{"formula": "Ir2SiO7", "sg": "P2, No. 3", "xc": "r²SCAN+rVV10", "remark": "the magnetic order is undecided", "magnetic moment [Bohr magnetons per atom]": 0.05}
{"formula": "CuBS2", "sg": "P63/m", "case": "(20-21) surface", "xc": "r2SCAN", "remark": "perhaps lowered by a distortion", "specific surface energy [J/m²]": 0.20}
{"formula": "K2Fe2Cl7", "sg": "Imma, No. 74", "xc": "r²SCAN+U+rVV10", "formation energy [eV per atom]": -1.53}
{"formula": "K2NaLiNb4O8", "sg": "P3m1, No. 156", "xc": "r²SCAN+rVV10", "volume [Å^3/atom]": 11.3}
{"formula": "Pd2S", "sg": "Immm, No. 71", "xc": "r²SCAN+rVV10", "volume [Å^3/atom]": 15.5}
{"formula": "ZnSiN2", "sg": "R-3m", "xc": "HSE06", "calculated minimum direct band gap [eV]": 4.36}
{"formula": "PtWSe4", "sg": "P-3m1", "xc": "r²SCAN+rVV10", "volume [Å^3/atom]": 24.2}
{"formula": "Zn2WO5", "sg": "P-1, No. 2", "xc": "r2SCAN", "volume [Å^3/atom]": 12.2}
{"formula": "Y2Cu2O5", "sg": "Pnma", "xc": "r²SCAN+U", "magnetic moment [Bohr magnetons per atom]": 0.00}
{"formula": "Mg3TaO5", "sg": "P1", "xc": "r2SCAN", "calculated bandgap energy [eV]": 1.94}
{"formula": "Cu8P7", "sg": "P-3m1, No. 164", "case": "ISPIN = 1", "xc": "r²SCAN+rVV10", "volume [Å^3/atom]": 14.7}
{"formula": "ScPdB", "sg": "P-62m", "xc": "r2SCAN", "magnetic moment [Bohr magnetons per atom]": 0.00}
{"formula": "Mg3Mn2N4", "sg": "Pmmn, No. 59", "xc": "r2SCAN", "magnetic moment [Bohr magnetons per atom]": 0.00}
{"formula": "Zr3VPd4Pb4", "sg": "P-43m", "xc": "r2SCAN", "remark": "the magnetic order is undecided", "largest site-resolved magnetic moment [μB]": 2.11, "magnetic polarization J [T]": 0.05, "magnitude of the spin polarisation P at the Fermi energy [%]": 39, "energy of the lowest non-ferromagnetic order relative to the ferromagnetic state [meV per magnetic atom]": 0.0}
{"formula": "TlRuO4", "sg": "P2/c", "xc": "HSE06", "magnetic moment [Bohr magnetons per atom]": 0.00}
{"formula": "MnFeIn2O6", "sg": "Pc, No. 7", "xc": "HSE06", "calculated minimum direct band gap [eV]": 2.05}
{"formula": "Ba2MgTeO6", "sg": "Fm-3m", "xc": "r2SCAN", "formation energy [eV per atom]": -2.52}
{"formula": "PbNiO(BO3)", "sg": "Pnma", "xc": "r²SCAN+U", "largest site-resolved magnetic moment [μB]": 1.01, "magnetic polarization J [T]": 0.14, "energy of the lowest non-ferromagnetic order relative to the ferromagnetic state [meV per magnetic atom]": 3}
{"formula": "ZnMnO2", "sg": "Cm, No. 8", "xc": "r²SCAN+U", "magnetic moment [Bohr magnetons per atom]": 0.00}
{"formula": "CuMgMo2N3", "sg": "Pm, No. 6", "xc": "r2SCAN", "formation energy [eV per atom]": -0.71}
{"formula": "Mn3Si6O16", "sg": "P-1, No. 2", "xc": "r²SCAN+U+rVV10", "calculated minimum direct band gap [eV]": 1.59}
{"formula": "SrScO2", "sg": "P21/m", "xc": "r2SCAN", "crystallographic density Dx [g cm⁻³]": 3.45, "energy relative to the most stable decomposition products [meV per atom]": 45, "cohesive energy per atom [eV per atom]": 6.02, "N(EF) [per eV per atom]": 0.17}
{"formula": "Ag3(PF6)Te", "sg": "R-3", "xc": "r2SCAN", "crystallographic density Dx [g cm⁻³]": 5.65, "energy relative to the most stable decomposition products [meV per atom]": 14, "cohesive energy per atom [eV per atom]": 3.55}
{"formula": "Ge3As6S", "sg": "C2/m, No. 12", "xc": "r²SCAN+rVV10", "calculated minimum direct band gap [eV]": 0.81}